DFT results

According to EAM (force field), FeNi2 (space group I4/mmm) (+1.6% biaxial strain in the (001) plane) has an average volume per atom of 10.6 Å^3/atom.